Simulation summary

We ran HSE06 hybrid DFT on BeP<sub>2</sub> (space group I4<sub>1</sub>/amd) and found that its net magnetization is 0.00 μB/atom. When Pd<sub>4</sub>Sm<sub>3</sub>As<sub>4</sub> (space group Immm) is calculated with r2SCAN meta-GGA, the electrical resistivity at 300 K is 80.8 micro-ohm cm. When ZrSBr (space group F-43m) is calculated with r2SCAN meta-GGA, the net magnetization is 0.00 μB/atom. We ran Boltzmann equation in PET-MAD, on a structure that the potential relaxed and DFT didn't on Mg<sub>2</sub>SeS (space group R-3m) (temperature: 300) and found that its mean lattice thermal conductivity κ<sub>L</sub> at 300 K (BTE, machine learning potential) is 5.10 W/(m K), its largest eigenvalue of the κ<sub>l</sub> tensor at 300 K (MLIP + BTE) is 5.16 W/(m K), its lattice thermal conductivity along the least conductive direction at 300 K (BTE, machine-learned potential) is 5.07 W/(m K), its ratio of κ<sub>L</sub> along the most conductive direction to that along the least conductive at 300 K (Boltzmann transport, ML interatomic potential) is 1.02, its isotropic average of κ<sub>l</sub> at 300 K in the absence of isotopic disorder (MLFF-based Boltzmann transport calculation) is 5.24 W/(m K) and its mean relative phonon linewidth at 300 K (BTE, machine-learning potential) is 2.34 %. When the (001) surface of Pt<sub>2</sub>NiTa (space group I4/mmm) (spin-unpolarized) is calculated with r2SCAN meta-GGA, the surface energy σ is 2.60 J/m². When ZrHf<sub>2</sub>B<sub>4</sub>N (space group R-3m) (spin-orbit: if heavy) is calculated with Ziman's formula (on r2SCAN's electron-phonon coupling, with PBEsol's spin-orbit correction), the r2SCAN phonon-limited temperature coefficient of resistivity α at 300 K with any correction for spin-orbit coupling is 0.468 % per K. When Sc3ZrN4 (space group Pm-3m) (spin-orbit: if heavy) is calculated with phonons alone in r2SCAN, at 300 K, the resistivity due to phonon scattering at 300 K, calculated with the r2SCAN functional and any correction for spin-orbit interaction is 11.74 micro-ohm cm and the electron λ<sub>mfp</sub> (300 K, r2SCAN, any SOC correction applied) is 16.4 nm. When Ac<sub>2</sub>S<sub>3</sub> (space group R-3c) is calculated with r2SCAN meta-GGA, the volume per atom is 32.9 Å³ per atom.